{"compound": "amorphous InGaZnO4", "system": "H atom (of a hydroxyl; nearest O at 0.978 and 2.25 Å; its O has Ga at 1.93 Å (which has 4 O), Ga at 1.95 Å (5 O)) at interstitial H (charge +1; as a hydroxyl; nearest metals Ga at 2.4 Å, Ga at 2.5 Å, Zn at 2.7 Å, Ga at 3.0 Å and Ga at 3.1 Å)", "method": "DFT-r2SCAN", "remark": "such values missed their lab check, which had only other elements; a learned potential made the glass", "C_Q (e²qQ/h) of ²H [MHz]": 0.261, "EFG asymmetry parameter η": 0.08}